{"compound": "monoclinic CSi5", "space_group": "P2/m", "method": "LDA", "average DOS within approximately ±0.4 eV of the Fermi level [states/eV per atom]": 0.113}